Computed values

## melt-quenched amorphous InGaZnO4 (quench rate 3 K/ps), O atom (bonded to 1 In, 1 Ga and 1 Zn; 2.94 Å from the defect) at an O vacancy (charge 0; the missing O was bonded to 2 Ga and 1 Zn; nearest metals Zn at 1.4 Å, Ga at 1.6 Å, Ga at 2.6 Å, Ga at 3.2 Å and Zn at 3.5 Å)
DFT (r2SCAN) results
remark: such values missed their lab check; a learned potential made the glass; the sign means little, as η is near 1
quadrupole coupling C_Q of ¹⁷O: -4.54 MHz
field-gradient asymmetry η: 0.99